According to r²SCAN+SOC, TaVMo (100) [P4/nmm] (t_film = 6.2 Å) has a surface energy γ of 3.07 J/m^2.
At the HISS level, Ti₂PdN (112̄0) [R3̄m] (t_film = 5.9 Å) (remark: doubtful: it includes the strain energy of another functional's geometry) shows a surface energy γ of 2.15 J/m^2.